DFT results

According to SCAN+rVV10, a Ge-for-B substitution in tetragonal Li₂AlBS₄ (space group I4̄) (sublattice concentration 1/8) (remark: doubtful: it includes the strain energy of another functional's geometry) has a ΔE_sub of 1.62 eV.

At the r²SCAN level, a neutral Pt vacancy in Hf4FePt (space group P4/mcc) (24-atom cell, from the pure elements) shows a defect formation enthalpy ΔHf of 3.61 eV.

According to HSE, a neutral Ga vacancy (site 1 of 4) in Ga2AlPAs2 (space group P3m1) (48-atom cell) (remark: doubtful: the moment doesn't fit the electron count, so bands are partly filled on this k-mesh) has a calculated width of the largest electronic gap close to EF of 1.038 eV, a calculated gap between the highest occupied and lowest unoccupied levels of 0.000 eV, a total spin moment ms of the cell of 1.501 μB and a maximum local spin moment of 0.307 μB.

At the optB88-vdW level, the neutral Hg self-interstitial in monoclinic Ca₂HgBr₆ (space group C2/m) (27-atom supercell, referenced to the pure elements) (remark: doubtful: it includes the strain energy of another functional's geometry) shows a defect formation enthalpy ΔHf of 1.00 eV.

At the r²SCAN level, a (10-10) film of Ca3PtAl3Sn2 (about 12 Å thick (on the ordered crystal's own axes), with Li for the outermost Ca) shows a density of states within about 0.2 eV of the Fermi energy of 0.458 states/eV per atom.

According to r2SCAN+rVV10, neutral O in an interstitial position in orthorhombic Ti₅Te (space group Cmmm) (36-atom supercell, Ti-rich conditions) has a defect formation enthalpy ΔHf of -5.61 eV.

According to MS2, a freestanding sheet of ZrS₂ has an ionisation energy of 6.80 eV.

At the LDA level, tetragonal LaAgMoWO₈ (space group I4̄) (remark: doubtful) shows an electron effective mass of 1.77 m_e.

At the HSE level, Bi substituting for S in MgZn3S4 (space group P-43m) (1 in 16) (remark: doubtful: it includes the strain energy of another functional's geometry) shows a ΔE_sub of 3.98 eV.

According to GGA-PBEsol, a Ca-for-Cr substitution in Cr₂GaC MAX phase (sublattice concentration 1/16) (remark: doubtful) has a density of states within about 0.4 eV of the Fermi energy of 0.817 states/eV per atom, a spin polarization P close to the Fermi level of 10.17 %, a total spin moment ms of the cell of 3.785 μB and a maximum local spin moment of 0.632 μB.

At the PBEsol+D3 level, a neutral H interstitial in KMgH9C2O10 (space group P-1) (46-atom cell) shows a calculated width of the largest electronic gap close to EF of 2.802 eV and a calculated gap between the highest occupied and lowest unoccupied levels of 2.802 eV.

According to PET-OMat-S (machine-learned potential), the (112̄0) surface of rhombohedral Ca₂BiS (space group R3̄m) (8.0-Å-thick slab) has a specific surface energy of 0.61 J/m^2.